With r2SCAN meta-GGA, we obtain for an O atom (neighbours Ga at 1.91 Å (which has 3 O), Ga at 1.99 Å (5 O), Zn at 2.04 Å (4 O), Zn at 2.09 Å (4 O); 2.94 Å from the defect) at an O vacancy (charge +1; the missing O was bonded to 2 Ga and 1 Zn; nearest metals Ga at 1.8 Å, Zn at 2.0 Å, Ga at 2.6 Å, Ga at 3.0 Å and Zn at 3.5 Å) in a-InGaZnO4 (cooling rate 3 K/ps) (remark: a learned potential made the glass; this form is never the stable one in HSE06) a s-projected atomic spin population (PAW sphere) of 0.005 electrons and a n_p↑ − n_p↓ within the atomic PAW sphere of 0.040 electrons.

Calculations on a Zn atom (neighbours O at 1.97, 1.98, 2.04, 2.06 and 2.15 Å; nearest metal Zn at 2.81 Å; 3.72 Å from the defect) at interstitial H (charge 0; as H on metal; nearest metals Zn at 1.8 Å, Zn at 1.8 Å, In at 3.6 Å, In at 3.6 Å and Zn at 3.6 Å) in In-Zn-O in the amorphous phase (In:Zn at. ratio 1:1) with r2SCAN meta-GGA (remark: a learned potential made the glass; this form is never the stable one in HSE06) yield a s-projected atomic spin population (PAW sphere) of -0.001 electrons, a n_p↑ − n_p↓ within the atomic PAW sphere of 0.000 electrons and a local d spin magnetization in the PAW sphere of 0.005 electrons.

With r2SCAN meta-GGA, we obtain for an H atom (neighbours Zn at 1.67 Å (which has 4 O), In at 2.19 Å (5 O); nearest O at 2.17 and 2.40 Å) with the most spin in its sphere at interstitial H (charge 0; as H on metal; nearest metals Zn at 1.7 Å, In at 2.2 Å, Zn at 2.4 Å, Zn at 2.6 Å and Zn at 3.2 Å) in amorphous oxide with a metal composition of In:Ga:Zn = 1:1:2 (remark: a learned potential made the glass; the structure isn't a minimum in HSE06; this form is never the stable one in HSE06) a s-projected atomic spin population (PAW sphere) of 0.187 electrons.

With HSE06 on r2SCAN geometries, we obtain for an In atom (neighbours O at 2.17, 2.17, 2.18, 2.19, 2.25 and 2.25 Å; nearest metal Zn at 2.98 Å; 4.71 Å from the defect) at an O vacancy (charge +1; the missing O was bonded to 4 Zn; nearest metals Zn at 1.9 Å, Zn at 2.0 Å, Zn at 2.3 Å, Zn at 2.5 Å and Zn at 2.6 Å) in amorphous In-Ga-Zn oxide (In:Ga:Zn = 1:3:6) (remark: a learned potential made the glass; it may ionize in a larger cell; this form is never the stable one in HSE06) a s-projected atomic spin population (PAW sphere) of 0.004 electrons, a n_p↑ − n_p↓ within the atomic PAW sphere of 0.000 electrons and a local d spin magnetization in the PAW sphere of 0.000 electrons.